TaMoCo5Pt (Amm2); r2SCAN; density of states within about 0.4 eV of the Fermi level: 0.647 states/eV per atom; spin polarisation near the Fermi level: -13.63 %; largest spin moment on one atom: 1.173 μB
AuCu4Sn (F-43m), Si_Sn, 1 in 4; r2SCAN-L; density of states within about 0.4 eV of the Fermi level: 0.341 states/eV per atom
Y2NiAs2 (P6_3/mmc); MS1; density of states within about 0.4 eV of the Fermi level: 0.276 states/eV per atom
MgYSn2 (I-42m), V_Sn⁰ (10-fold site), 32-atom cell; BLYP; density of states within about 0.4 eV of the Fermi level: 0.383 states/eV per atom
Zr5Sb4 (P63/mcm), P substituting for Sb (8-fold site), 1 in 16; PBEsol; density of states within about 0.4 eV of the Fermi level: 0.567 states/eV per atom
MgNi2AsO6 (R3), Co_Ni (site 2 of 2), 1 in 8; PBEsol; density of states within about 0.4 eV of the Fermi level: 0.241 states/eV per atom; spin polarisation near the Fermi level: 60.62 %; net spin moment of the cell: 11 μB; largest spin moment on one atom: 1.307 μB
delafossite PdCoO2 (R-3m), Ga substituting for Pd, 1 in 7; r2SCAN; density of states within about 0.4 eV of the Fermi level: 0.177 states/eV per atom
FeSb2O6 (P42/mnm); N12; density of states within about 0.4 eV of the Fermi level: 0.251 states/eV per atom; spin polarisation near the Fermi level: -87.04 %; largest spin moment on one atom: 3.578 μB
WPt2 (Immm), Y substituting for Pt, 1 in 18; SCAN+rVV10; density of states within about 0.4 eV of the Fermi level: 0.558 states/eV per atom
Ti2ZrS3Se3 (R3); LDA (VWN); density of states within about 0.4 eV of the Fermi level: 0.294 states/eV per atom
Pt4Ag (R-3m), neutral Pt vacancy (next to 3 Ag and 9 Pt), 35-atom cell; vdW-DF2; density of states within about 0.4 eV of the Fermi level: 1.186 states/eV per atom
Ta3AlC2 (P6_3/mmc), vanadium replacing Ta (3-fold site), 1 in 24; PBEsol; density of states within about 0.4 eV of the Fermi level: 0.223 states/eV per atom
CuCoGaO4 (Imma), Ge_Co, 1 in 4; r2SCAN (remark: not the ground state; doubtful); density of states within about 0.4 eV of the Fermi level: 0.234 states/eV per atom; spin polarisation near the Fermi level: -93.10 %; net spin moment of the cell: 15 μB
NbW3S5Te3 (P3m1), P_S (site 3 of 5), 1 in 15; r2SCAN+D3(BJ) (remark: doubtful); density of states within about 0.4 eV of the Fermi level: 0.370 states/eV per atom
RuIr2Cu2Al4 (C2), Fe_Ru, 1 in 4; LDA; density of states within about 0.4 eV of the Fermi level: 0.642 states/eV per atom; spin polarisation near the Fermi level: -0.95 %; net spin moment of the cell: 2.889 μB; largest spin moment on one atom: 1.681 μB
YbCu4Cd (F-43m), V_Cd⁰, 24-atom cell; PBEsol (remark: doubtful); density of states within about 0.4 eV of the Fermi level: 0.421 states/eV per atom
Ca2Pt3Cu (R-3m); LDA; density of states within about 0.4 eV of the Fermi level: 0.499 states/eV per atom
B20 NiSi (P213), Ga substituting for Si, 12.5% Ga; PBEsol; density of states within about 0.4 eV of the Fermi level: 0.330 states/eV per atom
Y2NiAl4Si2 (I4/mmm); optB86b-vdW; density of states within about 0.4 eV of the Fermi level: 0.332 states/eV per atom
Pt5Al3 (Pbam), Co_Pt (next to 5 Al and 7 Pt), 1 in 20; PBEsol; density of states within about 0.4 eV of the Fermi level: 0.297 states/eV per atom
Mg4Au3Ga (P4/mmm); PBEsol; density of states within about 0.4 eV of the Fermi level: 0.310 states/eV per atom
RhPd7 (Fm-3m); HSE03; density of states within about 0.4 eV of the Fermi level: 1.318 states/eV per atom
Sc2HfRu3 (P-3m1), Pd_Ru (next to 1 Hf and 7 Sc), 1 in 18; BEEF-vdW; density of states within about 0.4 eV of the Fermi level: 0.574 states/eV per atom
Zr2Zn3Al3 (Pmmm), Zr_Zn⁰ (next to 4 Al, 4 Zn and 4 Zr), 32-atom cell; r2SCAN; density of states within about 0.4 eV of the Fermi level: 0.348 states/eV per atom